LAK + Landauer transport predicts that titanium replacing nickel at a Σ5 (210)[001] symmetrical tilt boundary in CsCl-structured NiAl (solute coverage of 1.36 nm⁻²) (remark: the same calculation in r2SCAN missed its lab check on pure metals' clean boundaries; may not be converged) has a segregation-induced change in GB specific resistance of 0.363 fΩ m², a Sharvin-corrected specific resistance of 1.21 fΩ m², a mean electron reflectance of 55.2 % and a G/A (Landauer) of 0.4545 ×10¹⁵ S/m².
r2SCAN + Landauer transport predicts that Cl at the Σ5 (310)[001] symmetric tilt grain boundary in bcc W (substituting for W, 3.15 solute atoms per nm²) (remark: this method missed its lab check on pure metals' clean boundaries; the solute changed the boundary's structure; may not be converged) has a segregation-induced change in GB specific resistance of 0.51 fΩ m², a Sharvin-corrected specific resistance of 1.65 fΩ m², a mean electron reflectance of 58.9 % and a G/A (Landauer) of 0.3574 ×10¹⁵ S/m².
LAK + Landauer transport predicts that Ta-decorated Σ7 twist boundary on (111) in face-centered cubic Cu (substitutional solute on the Cu site, 2.58 atoms nm⁻²) (remark: the same calculation in r2SCAN missed its lab check on pure metals' clean boundaries; the solute changed the boundary's structure; may not be converged) has a segregation-induced change in GB specific resistance of 0.359 fΩ m², a Sharvin-corrected specific resistance of 0.463 fΩ m², a mean electron reflectance of 34.1 % and a G/A (Landauer) of 0.7347 ×10¹⁵ S/m².
LAK + Landauer transport gives Ru substituting for Si at the (101) twin boundary in C54 TiSi2 (1.24 solute atoms per nm², with a the shortest axis and c the longest) (remark: the same calculation in r2SCAN missed its lab check on pure metals' clean boundaries; may not be converged) a segregation-induced change in GB specific resistance of 0.337 fΩ m², a Sharvin-corrected specific resistance of 1.30 fΩ m², a mean electron reflectance of 45.7 % and a G/A (Landauer) of 0.3512 ×10¹⁵ S/m².